Simulation summary

With rev-vdW-DF2, we obtain for the H2 adsorbate on the Ru(0001) slab with a pre-existing adlayer of 2.5 Cp rings/nm² (1.59 nm² cell) (remark: an adsorbed state may be short-lived) a Bader charge on the adsorbate (net) of -0.11 e, a change in surface work function after adsorption of -0.09 eV and a highest harmonic vibrational frequency of the adsorbate of 2016 cm-1.

Calculations on atomic H coadsorbed with 3.9 preadsorbed I atoms per nm² on Ir(111) (1.03 nm² cell) with rev-vdW-DF2 yield a Bader charge on the adsorbate (net) of -0.08 e, a change in surface work function after adsorption of 0.07 eV and a highest harmonic vibrational frequency of the adsorbate of 2104 cm-1.

Calculations on atomic F adsorbed on chlorinated α-Al2O3(0001), with 5.1 terminal Cl and 5.1 bridging OH per nm² (coverage 0.73 per nm²) with r2SCAN+rVV10 (remark: distant slab atoms move, so it may depend on the cell's size; at best metastable, as a reacted form is lower in r2SCAN+rVV10) yield a Bader charge on the adsorbate (net, positive for electron loss) of -0.83 e, an adsorption-induced vacuum level shift of -0.32 eV and an absolute Hirshfeld spin moment of the adsorbate of 0.07 μB.

With r2SCAN+rVV10, we obtain for Hf(NMe2)4 adsorbed on bare β-Si3N4(0001) (coverage 0.67 per nm², intact) (remark: partly dissociated, with a bond stretched by over 18%; the surface is metastable, as it has a lower form) a Bader charge on the adsorbate (net, positive for electron loss) of -0.27 e and an adsorption-induced vacuum level shift of -1.34 eV.

Calculations on SiH4 adsorbed on the Mo(110) surface precovered with 2.9 × 10^14 (CH3)3CN/cm² (1.75 nm² cell) with rev-vdW-DF2 (remark: it may split as it lands) yield a Bader charge on the adsorbate (net) of -0.72 e, a change in surface work function after adsorption of -0.02 eV and a highest harmonic vibrational frequency of the adsorbate of 2092 cm-1.

With rev-vdW-DF2, we obtain for Al(N(CH3)2)2 adsorbed on Al-terminated Al3Ta(110) a Bader charge on the adsorbate (net) of -0.36 e, a work function shift on adsorption at 1 adsorbate per 1.4 nm² of -0.85 eV and a highest harmonic vibrational frequency of the adsorbate of 2974 cm-1.

With rev-vdW-DF2, we obtain for Al(CH3)3 adsorbed on Al-terminated θ-CuAl2(001) precovered with 2.2 acac per nm² (1.83 nm² cell, acac: acetylacetonate) (remark: the layer has a lower arrangement that the search missed) a Bader charge on the adsorbate (net) of -0.02 e, a change in surface work function after adsorption of 0.11 eV and a highest harmonic vibrational frequency of the adsorbate of 3007 cm-1.

Calculations on acetylacetone (enol) adsorbed on Si(100)-(2×1), with one Cl on each dimer atom (coverage 0.85 per nm², intact) with r2SCAN+rVV10 yield a Bader charge on the adsorbate (net, positive for electron loss) of 0.01 e and an adsorption-induced vacuum level shift of -0.15 eV.

Calculations on Zr(NMe2)4 adsorbed on fluorinated monoclinic HfO2(001), with 7.6 bridging F per nm² (coverage 0.95 per nm², intact) with r2SCAN+rVV10 (remark: one of several forms of this termination; the surface is metastable, as it has a lower form) yield a Bader charge on the adsorbate (net, positive for electron loss) of 0.27 e and an adsorption-induced vacuum level shift of -1.16 eV.

Calculations on Si2H6* on Si-terminated CoSi2(111) precovered by CO* at 3.6 nm⁻² (1.12 nm² cell) with rev-vdW-DF2 yield a Bader charge on the adsorbate (net) of 0.01 e, a change in surface work function after adsorption of -0.16 eV and a highest harmonic vibrational frequency of the adsorbate of 2171 cm-1.

With r2SCAN+rVV10, we obtain for CH4 on F-functionalized α-cristobalite SiO2(101) (4.9 F per nm²) (coverage 0.61 per nm², intact) a Bader charge on the adsorbate (net, positive for electron loss) of 0.01 e and an adsorption-induced vacuum level shift of -0.05 eV.

With rev-vdW-DF2, we obtain for C adatom on the Al-terminated (100) surface of RuAl a Bader charge on the adsorbate (net) of -2.50 e, a work function shift on adsorption at 1 adsorbate per 1.07 nm² of 0.45 eV and a highest harmonic vibrational frequency of the adsorbate of 504 cm-1.

Calculations on AlHCl adsorbed on the Cu(111) surface with rev-vdW-DF2 yield a Bader charge on the adsorbate (net) of 0.55 e, a work function shift on adsorption at 1 adsorbate per 0.9 nm² of 0.32 eV and a highest harmonic vibrational frequency of the adsorbate of 1387 cm-1.

With rev-vdW-DF2, we obtain for CH3CHCH on the Si-terminated (10-12) surface of NbSi2 a Bader charge on the adsorbate (net) of -0.83 e, a work function shift on adsorption at 1 adsorbate per 1.53 nm² of -0.42 eV and a highest harmonic vibrational frequency of the adsorbate of 3021 cm-1.

With rev-vdW-DF2, we obtain for CO on Ni/Si-terminated NiSi(111) in the presence of preadsorbed silicon (13.0 × 10¹⁴ atoms/cm²) (1.16 nm² cell) a Bader charge on the adsorbate (net) of -1.22 e, a change in surface work function after adsorption of 0.39 eV and a highest harmonic vibrational frequency of the adsorbate of 1624 cm-1.

Calculations on CHCHC adsorbed on the Ni(111) surface with rev-vdW-DF2 yield a Bader charge on the adsorbate (net) of -0.71 e, a work function shift on adsorption at 1 adsorbate per 0.85 nm² of -0.47 eV and a highest harmonic vibrational frequency of the adsorbate of 3004 cm-1.

With rev-vdW-DF2, we obtain for CH3C adsorbed on the Co(0001) surface a Bader charge on the adsorbate (net) of -0.40 e, a work function shift on adsorption at 1 adsorbate per 0.85 nm² of -0.46 eV and a highest harmonic vibrational frequency of the adsorbate of 2978 cm-1.

With rev-vdW-DF2, we obtain for the CH2CH2CH2CHCHCH ring adsorbed on the silicon-terminated (210) face of TiSi (axes ordered b < c < a) a Bader charge on the adsorbate (net) of -0.61 e, a work function shift on adsorption at 1 adsorbate per 0.97 nm² of -0.76 eV and a highest harmonic vibrational frequency of the adsorbate of 3058 cm-1.

With r2SCAN+rVV10, we obtain for CF2 on the bare TiN(100) surface (coverage 0.86 per nm², intact) a Bader charge on the adsorbate (net, positive for electron loss) of -0.35 e and a Φ(with adsorbate) − Φ(without adsorbate) of 0.54 eV.

Calculations on SiH2I adspecies on the Si termination of C54 TiSi2(111) with rev-vdW-DF2 yield a Bader charge on the adsorbate (net) of -0.33 e, a work function shift on adsorption at 1 adsorbate per 1.36 nm² of 0.23 eV and a highest harmonic vibrational frequency of the adsorbate of 2086 cm-1.

With rev-vdW-DF2, we obtain for PF2 adsorbed on the Pt(111) surface a Bader charge on the adsorbate (net) of 0.34 e, a work function shift on adsorption at 1 adsorbate per 1.29 nm² of -0.04 eV and a highest harmonic vibrational frequency of the adsorbate of 827 cm-1.

With rev-vdW-DF2, we obtain for Rh(PF3) adsorbed on the Rh(111) surface (remark: some starts fell apart, so it may be short-lived) a Bader charge on the adsorbate (net) of -0.02 e, a work function shift on adsorption at 1 adsorbate per 1.01 nm² of 0.05 eV and a highest harmonic vibrational frequency of the adsorbate of 819 cm-1.

Calculations on CHF3 on clean β-Ga2O3(010) (coverage 0.73 per nm², intact) with r2SCAN+rVV10 (remark: the surface is metastable, as it has a lower form) yield a Bader charge on the adsorbate (net, positive for electron loss) of 0.00 e and an adsorption-induced vacuum level shift of -0.29 eV.

With rev-vdW-DF2, we obtain for Ti(C2H5)Br3/γ-TiAl(110) (Al-terminated) a Bader charge on the adsorbate (net) of -1.65 e, a work function shift on adsorption at 1 adsorbate per 1.37 nm² of 0.18 eV and a highest harmonic vibrational frequency of the adsorbate of 3003 cm-1.